1. F₂FeO₂Sb in C2/c, No. 15: r²SCAN+U Fe–O nearest-neighbor distance 1.95 angstrom, Fe–F nearest-neighbor distance 1.98 angstrom, Sb–O nearest-neighbor distance 2.00 angstrom
2. CoCuO₈P₂(0 0 1) in P2₁/m, No. 11, O-terminated, with P beneath, from the bulk band edges: DFT (r2SCAN) (remark: The electron affinity lies outside the usual range, so it may be wrong) electron affinity χ 9.08 eV
3. Gd₃MnI₃ (gadolinium manganese iodide) in P2₁/m, No. 11, (0 0 1) face, I-terminated, with I and Gd beneath: r²SCAN+rVV10 outward displacement of the outermost I atoms relative to the slab centre 0.10 angstrom
4. indium(II) sulfide (InS) in I4/mmm, No. 139, V_S: r²SCAN with HSE06 band edges trap level Et − Ev (2+/+) 0.62 eV, trap depth Ec − Et (2+/+) 0.00 eV, trap level Et − Ev (+/0) 0.62 eV, trap depth Ec − Et (+/0) 0.00 eV
5. Gd3BiO7 in P-1: DFT (r2SCAN) magnetic moment 0.00 Bohr magnetons per atom
6. ZnPt₃O₆ (zinc platinum oxide) in Cmmm, No. 65, Hᵢ, chemical potentials set by the host's decomposition products: r²SCAN with HSE06 band edges formation energy for EF in the middle of the band gap 1.18 eV
7. Ag₄Ge₂HgS₇ in Cc, No. 9, Hg_Ge, Wyckoff position 4a (0.35, 0.33, 0.78): hybrid DFT (HSE06) trap level Et − Ev (+/0) 0.26 eV, trap depth Ec − Et (+/0) 1.37 eV, trap level Et − Ev (0/2-) 0.63 eV, trap depth Ec − Et (0/2-) 0.99 eV
8. dirubidium tungstate (Rb₂WO₄) in C2/m, No. 12, (0 0 1) face, terminated by 2 O, with W beneath: DFT (r2SCAN) outward displacement of the outermost O atoms relative to the slab centre -0.10 angstrom
9. RbLuO₂ (rubidium lutetium oxide) in R3̄m, No. 166, Luᵢ: r²SCAN with HSE06 band edges (remark: further charges may be stable) trap level Et − Ev (3+/+) 3.28 eV, trap depth Ec − Et (3+/+) 1.74 eV
10. chalcopyrite ZnSiAs2 in I-42d, Zn on Si's site, in the growth that favours it most: r²SCAN with HSE06 band edges E_form at the VBM (q = 0) 1.25 eV, E_form at the VBM (q = -1) 1.38 eV, E_form at the VBM (q = -2) 1.82 eV
11. VCoB₃ (vanadium cobalt boride) in Cmcm, No. 63, (0 1 0) face, Co-terminated, with B beneath: DFT (r2SCAN) outward displacement of the outermost Co atoms relative to the slab centre -0.08 angstrom
12. Bi₂O₁₀STe₂ in C2/c, No. 15, C_O, crystallographic site 8f, atomic coordinates (0.2, 0.39, 0.01): r²SCAN with HSE06 band edges (remark: further charges may be stable) number of unpaired electrons in the +4 charge state 0.00, number of unpaired electrons in the +3 charge state 1, number of unpaired electrons in the +2 charge state 0.00, number of unpaired electrons in the -2 charge state 0.00
13. ordered MgSe₀.₅S₀.₅ in P3m1, No. 156, V_Mg, Wyckoff position 1a (0, 0, 0): r²SCAN with HSE06 band edges number of unpaired electrons in the -1 charge state 1, number of unpaired electrons in the -2 charge state 0.00
14. InMo₆Te₆ (indium molybdenum telluride) in C2/m, No. 12: r²SCAN+rVV10 exfoliation energy normalised by in-plane area 21.7 meV/Å², energy of exfoliation 78 meV/atom, monolayer DOS at EF 0.44 per eV per atom, Φ_monolayer 4.88 eV, layer thickness between outermost atomic planes 6.39 angstrom
15. SrMg₂NiF₈ (strontium magnesium nickel fluoride) in Cmmm, No. 65, (1 1 0) face, terminated by half a plane of Mg, with F beneath, from the bulk band edges: hybrid DFT (HSE06) electron affinity χ 1.92 eV
16. MnNi₅ intermetallic in Cmmm, No. 65, (0 0 1) face, MnNi₂-terminated, with 3 Ni beneath: DFT (r2SCAN) vacuum work function 4.60 eV
17. rock-salt potassium bromide, Schottky pair: hybrid DFT (HSE06) formation energy E_f with isolated, fully charged constituents 2.01 eV
18. ZnBeS2 in Pna21, (110) surface, ending in S over Be, from the bulk band edges: hybrid DFT (HSE06) ionization energy 6.90 eV
19. 2H-tungsten disulphide, Asᵢ, growth conditions giving the lowest defect formation energy: r²SCAN+rVV10 with HSE06 band edges E_form at the VBM (q = +3) 4.20 eV, E_form at the VBM (q = +2) 4.03 eV, E_form at the VBM (q = +1) 4.35 eV, E_form at the VBM (q = 0) 5.28 eV, E_form at the VBM (q = -1) 5.53 eV, E_form at the VBM (q = -2) 7.89 eV
20. Nb₀.₇₅Cr₂.₂₅B₄ in Immm, No. 71, substitutionally disordered alloy: DFT (r2SCAN) ΔHf -0.44 eV/atom
21. FO₃SeY(1 0 0) in P2₁/m, No. 11, F-terminated, with Se beneath: DFT (r2SCAN) γ_surf 0.55 J m-2
22. K2Te in Fm-3m, (111) surface, ending in K over Te: r²SCAN+rVV10 γ_surf 0.21 J m-2
23. O₈P₂W in C2/m, No. 12, Mo_W: r²SCAN+rVV10 with HSE06 band edges (remark: Its formation energy is below zero at every Fermi level, so either the crystal takes up this defect in bulk, or a competing phase that would limit it isn't listed) number of unpaired electrons in the 0 charge state 0.00, number of unpaired electrons in the -1 charge state 1
24. calcium ferrite-type strontium scandate(1 0 1), terminated by half a plane of O, with Sc beneath and, on the other side, O-terminated, with ScO, half a plane of O and SrO beneath: DFT (r2SCAN) surface energy averaged over both terminations 1.46 J m-2, occupied surface-state level above the bulk VBM 0.36 eV, average isotropic surface stress (positive = tensile) -0.3 N/m